{"compound": "Hf2NbGe2", "space_group": "P4/mbm", "method": "DFT-PBEsol", "incompressibility [GPa]": 161}
{"compound": "ordered SnS0.5Se0.5", "system": "two-dimensional structure, in-plane εxx = εyy = +2.25%", "method": "PBE0@PBE", "calculated Eg [eV]": 2.04}